First-principles data

amorphous MoO3 with 4.1 × 10¹⁴ OH/cm² (model of Mo native oxide), reaction H2 → H* + H*, 1.46 nm² periodic slab model / HSE06-D3(BJ)//r²SCAN+rVV10 (remark: not checked against measurements; one patch of a glass that a learned potential made) / reaction energy with the products still adsorbed and the surface annealed, referenced to the separated reactants 0.84 eV
amorphous HfO2 with 6.7 OH per nm², reaction O-H* + Ru(EtCp)2 → O-Ru(EtCp)* + EtCpH (Ru(EtCp)2 = bis(ethylcyclopentadienyl)ruthenium) at a full inhibitor layer of acetylacetone (enol) (bound by Hacac + OH* → C5H7O2* + H2O; 3.3 per nm²), less one molecule per cell,, 1.19 nm² cell / rev-vdW-DF2//r²SCAN+rVV10 (remark: not checked against measurements; one patch of a glass that a learned potential made) / ΔE_rxn (separated reactants → adsorbed products) 1.89 eV
isolated neutral S–Hf diatomic system, lowest electronic state found, head-on collision, vs. center-of-mass energy / scalar-relativistic MP2 (remark: not checked against measurements; lacks spin-orbit coupling, which matters here) / minimum approach distance at an energy of 1 eV 1.642 Å / minimum approach distance at an energy of 3 eV 1.597 Å / minimum approach distance at an energy of 10 eV 1.485 Å / minimum approach distance at an energy of 30 eV 1.306 Å / minimum approach distance at an energy of 300 eV 0.808 Å
appearance of Cl⁺ from gaseous HfCl(OH)3 under electron impact (co-products: Hf(OH)3 + 2 e⁻) / ωB97M-V//ωB97X-D3(BJ) (remark: not checked against measurements) / Eth (thermochemical, 0 K) 18.40 eV